{"compound": "Mg3Pd2AuIn3", "space_group": "P-62m", "method": "r2SCAN meta-GGA", "shear modulus [GPa]": 37.9, "Young's modulus [GPa]": 99.2, "Poisson ratio": 0.31, "density [g/cm³]": 8.18, "hydrostatic bulk modulus [GPa]": 83.2, "universal anisotropy index": 0.59}